DFT results

With r2SCAN meta-GGA, we obtain for V₁₄MoRh (No. 123) an occupation n_3d per V atom of 4.0, an occupied V 3d band centre relative to EF of -1.39 eV, an occupation n_4d per Mo atom of 5.5, an occupied Mo 4d band centre relative to EF of -2.29 eV, an occupation n_4d per Rh atom of 8.2 and an occupied Rh 4d band centre relative to EF of -3.63 eV.
Calculations on Ba₂Ni (No. 186) with r²SCAN+rVV10 yield an occupation n_5p per Ba atom of 6.0, an occupied Ba 5p band centre relative to EF of -14.07 eV, an occupation n_3d per Ni atom of 9.2 and an occupied Ni 3d band centre relative to EF of -1.37 eV.
With r2SCAN meta-GGA, we obtain for Cu₈GaGe₂ (No. 71) an occupation n_3d per Cu atom of 9.7, an occupied Cu 3d band centre relative to EF of -3.40 eV, an occupation n_4s per Ga atom of 1.3, an occupied Ga 4s band centre relative to EF of -7.44 eV, an occupation n_4p per Ga atom of 3.0 and an occupied Ga 4p band centre relative to EF of -3.80 eV.
With r²SCAN+rVV10, we obtain for Ba₃Sn₂Bi₃ (No. 12) an occupation n_5p per Ba atom of 6.0, an occupied Ba 5p band centre relative to EF of -14.02 eV, an occupation n_5s per Sn atom of 1.6, an occupied Sn 5s band centre relative to EF of -7.19 eV, an occupation n_5p per Sn atom of 3.0 and an occupied Sn 5p band centre relative to EF of -2.41 eV.
Calculations on SrVO(PO4) (C2/c) with r²SCAN+U yield an occupation n_3d per V atom of 3.2, a centroid of the occupied V 3d PDOS (E_VBM = 0) of -2.96 eV, an occupation n_3p per P atom of 1.0, a centroid of the occupied P 3p PDOS (E_VBM = 0) of -8.20 eV, an occupation n_2p per O atom of 5.1 and a centroid of the occupied O 2p PDOS (E_VBM = 0) of -5.52 eV.
Calculations on AgNbSe₂ (No. 194) with r2SCAN meta-GGA yield an occupation n_4d per Ag atom of 9.8, an occupied Ag 4d band centre relative to EF of -4.80 eV, an occupation n_4d per Nb atom of 4.3, an occupied Nb 4d band centre relative to EF of -2.82 eV, an occupation n_4p per Se atom of 4.4 and an occupied Se 4p band centre relative to EF of -3.95 eV.
With r2SCAN meta-GGA, we obtain for Y₅Ga₂Al (No. 140) an occupation n_4d per Y atom of 1.9, an occupied Y 4d band centre relative to EF of -1.52 eV, an occupation n_4s per Ga atom of 1.1, an occupied Ga 4s band centre relative to EF of -6.35 eV, an occupation n_4p per Ga atom of 2.6 and an occupied Ga 4p band centre relative to EF of -1.73 eV.
With r²SCAN+rVV10, we obtain for Rb₂VTe₃ (No. 2) an occupation n_4p per Rb atom of 6.0, a centroid of the occupied Rb 4p PDOS (E_VBM = 0) of -11.17 eV, an occupation n_3d per V atom of 3.8, a centroid of the occupied V 3d PDOS (E_VBM = 0) of -1.62 eV, an occupation n_5s per Te atom of 1.8 and a centroid of the occupied Te 5s PDOS (E_VBM = 0) of -10.27 eV.
With r2SCAN meta-GGA, we obtain for Pd₅Sb (No. 12) an occupation n_4d per Pd atom of 9.4, an occupied Pd 4d band centre relative to EF of -2.67 eV, an occupation n_5s per Sb atom of 1.5, an occupied Sb 5s band centre relative to EF of -10.48 eV, an occupation n_5p per Sb atom of 3.1 and an occupied Sb 5p band centre relative to EF of -4.80 eV.
With r2SCAN meta-GGA, we obtain for CaRhIn₄ (No. 63) an occupation n_4d per Rh atom of 8.5, an occupied Rh 4d band centre relative to EF of -2.21 eV, an occupation n_5s per In atom of 1.2, an occupied In 5s band centre relative to EF of -5.48 eV, an occupation n_5p per In atom of 2.1 and an occupied In 5p band centre relative to EF of -2.93 eV.
With r²SCAN+U, we obtain for Y₃VO₆ (No. 148) an occupation n_4d per Y atom of 1.2, a centroid of the occupied Y 4d PDOS (E_VBM = 0) of -4.21 eV, an occupation n_3d per V atom of 3.1, a centroid of the occupied V 3d PDOS (E_VBM = 0) of -2.30 eV, an occupation n_2p per O atom of 5.0 and a centroid of the occupied O 2p PDOS (E_VBM = 0) of -3.69 eV.
Calculations on SrPd₂In₃ (No. 63) with r2SCAN meta-GGA yield an occupation n_4d per Pd atom of 9.4, an occupied Pd 4d band centre relative to EF of -3.19 eV, an occupation n_5s per In atom of 1.2, an occupied In 5s band centre relative to EF of -5.82 eV, an occupation n_5p per In atom of 2.2 and an occupied In 5p band centre relative to EF of -2.84 eV.
With r²SCAN+rVV10, we obtain for Tl3CeU2Se6 (C2/m) an occupation n_6s per Tl atom of 1.9, a centroid of the occupied Tl 6s PDOS (E_VBM = 0) of -5.62 eV, an occupation n_6p per Tl atom of 0.9, an occupation n_5d per Ce atom of 1.8, an occupation n_4f per Ce atom of 1.2 and a centroid of the occupied Ce 4f PDOS (E_VBM = 0) of -0.50 eV.
Calculations on Ag₃TeS (No. 2) with r2SCAN meta-GGA yield an occupation n_4d per Ag atom of 9.8, an occupied Ag 4d band centre relative to EF of -4.21 eV, an occupation n_5s per Te atom of 1.9, an occupied Te 5s band centre relative to EF of -11.44 eV, an occupation n_5p per Te atom of 4.5 and an occupied Te 5p band centre relative to EF of -2.92 eV.
With r²SCAN+rVV10, we obtain for Y₆Ge₂SbTe₃ (No. 12) an occupation n_4d per Y atom of 2.0, an occupation n_4s per Ge atom of 1.4, an occupied Ge 4s band centre relative to EF of -8.25 eV, an occupation n_4p per Ge atom of 3.3, an occupied Ge 4p band centre relative to EF of -1.82 eV and an occupation n_5s per Sb atom of 1.5.
With r²SCAN+rVV10, we obtain for C10H12CoN2O8P2 (P-1) an occupation n_2p per N atom of 3.4, a centroid of the occupied N 2p PDOS (E_VBM = 0) of -5.14 eV, an occupation n_1s per H atom of 0.6, a centroid of the occupied H 1s PDOS (E_VBM = 0) of -7.09 eV, an occupation n_3d per Co atom of 7.2 and a centroid of the occupied Co 3d PDOS (E_VBM = 0) of -1.86 eV.
With r2SCAN meta-GGA, we obtain for TaIrPd2 (Amm2) an occupation n_5d per Ta atom of 3.7, an occupied Ta 5d band centre relative to EF of -3.56 eV, an occupation n_4d per Pd atom of 9.2, an occupied Pd 4d band centre relative to EF of -3.87 eV, an occupation n_5d per Ir atom of 8.0 and an occupied Ir 5d band centre relative to EF of -3.30 eV.
Calculations on Sc₂Ni₂Ge (No. 15) with r2SCAN meta-GGA yield an occupation n_4p per Ge atom of 3.4 and an occupied Ge 4p band centre relative to EF of -3.53 eV.
With r2SCAN meta-GGA, we obtain for Ag₈In (No. 139) an occupation n_4d per Ag atom of 9.9, an occupied Ag 4d band centre relative to EF of -4.87 eV, an occupation n_5s per In atom of 1.5, an occupied In 5s band centre relative to EF of -5.88 eV, an occupation n_5p per In atom of 2.6 and an occupied In 5p band centre relative to EF of -3.32 eV.
With r2SCAN meta-GGA, we obtain for VPdGa₂ (No. 123) an occupation n_4p per Ga atom of 2.3 and an occupied Ga 4p band centre relative to EF of -3.98 eV.
With r2SCAN meta-GGA, we obtain for Ba₃Pd₄Sn₂ (No. 12) an occupation n_5p per Ba atom of 6.0, an occupied Ba 5p band centre relative to EF of -13.90 eV, an occupation n_4d per Pd atom of 9.5, an occupied Pd 4d band centre relative to EF of -2.77 eV, an occupation n_5s per Sn atom of 1.6 and an occupied Sn 5s band centre relative to EF of -7.40 eV.
Calculations on Sm₂Mn₃Sb₄S₁₂ (No. 2) with r2SCAN meta-GGA yield an occupation n_3p per S atom of 4.8 and a centroid of the occupied S 3p PDOS (E_VBM = 0) of -3.10 eV.
With r2SCAN meta-GGA, we obtain for Zr₂Rh₅As (No. 55) an occupation n_4p per As atom of 3.4 and an occupied As 4p band centre relative to EF of -5.27 eV.
Calculations on CrFe2SnC (C2/m) with r2SCAN meta-GGA yield an occupation n_3d per Cr atom of 5.2, an occupied Cr 3d band centre relative to EF of -2.13 eV, an occupation n_3d per Fe atom of 6.6, an occupied Fe 3d band centre relative to EF of -2.98 eV, an occupation n_5s per Sn atom of 1.4 and an occupied Sn 5s band centre relative to EF of -8.67 eV.
With r2SCAN meta-GGA, we obtain for K4Mo3O7(O2)4·2H2O (P-1) an occupation n_3p per K atom of 6.0, a centroid of the occupied K 3p PDOS (E_VBM = 0) of -11.93 eV, an occupation n_4d per Mo atom of 3.3, a centroid of the occupied Mo 4d PDOS (E_VBM = 0) of -4.51 eV, an occupation n_2p per O atom of 4.6 and a centroid of the occupied O 2p PDOS (E_VBM = 0) of -3.41 eV.
With r²SCAN+rVV10, we obtain for C₁₀H₁₂MnN₂O₈S₂ (No. 14) an occupation n_2p per C atom of 2.6, a centroid of the occupied C 2p PDOS (E_VBM = 0) of -5.83 eV, an occupation n_2p per O atom of 4.9, a centroid of the occupied O 2p PDOS (E_VBM = 0) of -5.00 eV, an occupation n_3p per S atom of 1.3 and a centroid of the occupied S 3p PDOS (E_VBM = 0) of -8.02 eV.
Calculations on HfSn (No. 198) with r2SCAN meta-GGA yield an occupation n_5d per Hf atom of 3.1, an occupied Hf 5d band centre relative to EF of -1.69 eV, an occupation n_5s per Sn atom of 1.3, an occupied Sn 5s band centre relative to EF of -7.43 eV, an occupation n_5p per Sn atom of 2.8 and an occupied Sn 5p band centre relative to EF of -2.61 eV.
With r2SCAN meta-GGA, we obtain for PdIn₆Sn₂ (No. 38) an occupation n_5s per Sn atom of 1.4, an occupied Sn 5s band centre relative to EF of -6.87 eV, an occupation n_5p per Sn atom of 2.5 and an occupied Sn 5p band centre relative to EF of -2.91 eV.
Calculations on BaCeAg₂Br₈ (No. 2) with r²SCAN+rVV10 yield an occupation n_4d per Ag atom of 9.9, a centroid of the occupied Ag 4d PDOS (E_VBM = 0) of -2.39 eV, an occupation n_5p per Ba atom of 6.0, a centroid of the occupied Ba 5p PDOS (E_VBM = 0) of -12.34 eV, an occupation n_5d per Ce atom of 2.0 and an occupation n_4f per Ce atom of 1.0.
With r²SCAN+rVV10, we obtain for Sr₂Ca₂Sb₂O (No. 139) an occupation n_5s per Sb atom of 1.8, a centroid of the occupied Sb 5s PDOS (E_VBM = 0) of -8.22 eV, an occupation n_5p per Sb atom of 5.0, a centroid of the occupied Sb 5p PDOS (E_VBM = 0) of -1.30 eV, an occupation n_2p per O atom of 5.4 and a centroid of the occupied O 2p PDOS (E_VBM = 0) of -3.45 eV.
Calculations on NiSbP (No. 14) with r2SCAN meta-GGA yield an occupation n_3d per Ni atom of 8.8, an occupied Ni 3d band centre relative to EF of -2.94 eV, an occupation n_5s per Sb atom of 1.7, an occupied Sb 5s band centre relative to EF of -9.61 eV, an occupation n_5p per Sb atom of 3.2 and an occupied Sb 5p band centre relative to EF of -3.86 eV.
With r²SCAN+U, we obtain for Mn₁₂O₅F₁₉ (No. 1) an occupation n_3d per Mn atom of 5.0, an occupied Mn 3d band centre relative to EF of -3.50 eV, an occupation n_2p per O atom of 5.1, an occupied O 2p band centre relative to EF of -3.70 eV, an occupation n_2p per F atom of 5.7 and an occupied F 2p band centre relative to EF of -5.64 eV.